Computed values

| compound | symmetry | functional | n_∞ | electronic contribution to the dielectric constant | n(589 nm) | long-wavelength birefringence | Δn(589 nm) | constringence |
|---|---|---|---|---|---|---|---|---|
| NaUO2(BO3) | Pbcm | r2SCAN shifted to the HSE06 gap | 1.83 | 3.33 | 1.87 | 0.044 | 0.050 | 26 |